Computed values

- ZnAl2S4 (Fd-3m), neutral Al vacancy, 28-atom cell: PBE mean outward NN displacement Δr around the defect 0.099 Å, largest displacement of a host atom 0.205 Å
- TiP-type hafnium phosphide, P_Hf⁰ center, 32-atom cell: r2SCAN mean outward NN displacement Δr around the defect -0.041 Å, largest displacement of a host atom 0.098 Å
- W3MoS8 (P-6m2), neutral W vacancy (site 1 of 2), 36-atom cell: rVV10 mean outward NN displacement Δr around the defect -0.001 Å, largest displacement of a host atom 0.331 Å
- In2GaAs3 (P3m1), neutral Ga vacancy, 24-atom cell: PBE mean outward NN displacement Δr around the defect -0.196 Å, largest displacement of a host atom 0.482 Å
- KBa4Sb3O (I4/mcm), V_O⁰ center, 36-atom cell: r2SCAN mean outward NN displacement Δr around the defect 0.311 Å, largest displacement of a host atom 0.335 Å
- ordered Ge0.25Si0.75 (C2/m), V_Si⁰ center (next to 1 Ge and 3 Si), 32-atom cell: LDA (remark: doubtful: a label or description may not fit the structure that was computed) mean outward NN displacement Δr around the defect -0.555 Å, largest displacement of a host atom 1.903 Å
- HfZrTi2N4 (C2/m), neutral N vacancy (next to 2 Hf, 3 Ti and 1 Zr), 32-atom cell: r2SCAN mean outward NN displacement Δr around the defect 0.064 Å, largest displacement of a host atom 0.107 Å
- ordered Sc0.5In0.5N (R-3m), V_Sc⁰ center, 28-atom cell: r2SCAN mean outward NN displacement Δr around the defect 0.168 Å, largest displacement of a host atom 0.168 Å